DFT (r2SCAN) gives ScAsTe (P4/nmm) a volume of 22.4 Å3/atom. hybrid DFT (HSE06) predicts that Cd2SSe (I41/amd) has a calculated Eg of 0.67 eV. DFT (r2SCAN) predicts that Ga5AlSb3As3 (P3m1) has an elastic stiffness c44 of 33.46 GPa, a Poisson's ratio νH in the Hill approximation of 0.246, an empirically estimated Vickers hardness of 5.554 GPa, a longitudinal acoustic velocity (polycrystalline average) of 4.604 km/s, a transverse acoustic velocity vT in polycrystalline form of 2.672 km/s and a Debye temperature from elastic constants of 298.2 K. AM05 predicts that Sc2VAsO8 (I-4) has an E_f of -2.50 eV/atom. r2SCAN+rVV10 gives La4SnPbO10 (P2/m) (+3% axial strain in the [010] direction) an electron band mass of 0.44 m_e. DFT (r2SCAN) gives ReNiSn (P-43m) a R(589 nm) of 56.37 %, a RI at 589 nm of 4.237, an optical constant k at λ = 589 nm of 3.379 and an optical constant k at λ = 193 nm of 2.485. hybrid DFT (HSE06) predicts that zinc-blende BeS (F-43m) (biaxially strained by +1.5% in the (111) plane) has a lattice constant a of 4.891 Å, a density of 2.333 g cm⁻³, an average nearest-neighbour interatomic distance of 2.100 Å, a minimum first-shell distance around S of 2.100 Å, a maximum first-shell S–neighbour separation r_max of 2.124 Å and a strain along the (111) plane normal of -0.549 %. As measured, unstrained BeS (cubic, F-43m) has a density of 2.36 g/cm³ (298 K). As measured, unstrained BeS (zinc blende, F-43m) has a = 4.862 Å. N12 gives RuPN (Cm) an electronic DOS in a window of about ±0.4 eV centered on the Fermi energy of 0.296 states/eV per atom. DFT (r2SCAN) predicts that CrGe2 (P6222) (using the CrSi2 cell parameters) has an average nearest-neighbour interatomic distance of 2.452 Å and a ⟨d⟩ from the Ge site to its 10 NNs of 2.494 Å. PET-OMat-S (machine-learned potential) predicts that HfTa3Nb4 (I4/mmm) has an incompressibility of 158 GPa. hybrid DFT (HSE06) predicts that Ta3Pt2Ni (P21/m) has a calculated Eg of 0.00 eV. HSE06+D3(BJ) gives Sn4SeS3Te4 (Cm) an electronic DOS in a window of about ±0.4 eV centered on the Fermi energy of 0.099 states/eV per atom. MS0 predicts that Zr8Zn4InGa3 (Immm) has an electronic DOS in a window of about ±0.4 eV centered on the Fermi energy of 0.674 states/eV per atom. r2SCAN+D3(BJ) gives alpha-WCl6 (remark: doubtful) a reciprocal of the direction-averaged inverse hole effective mass of 3.087 m_e. DFT (PBEsol) predicts that Ti3Co4Al (P4/mmm) has an E_f of -0.51 eV/atom. hybrid DFT (HSE06) gives Mg2Zn4SeTe5 (P3m1) a volume of 29.4 Å3/atom.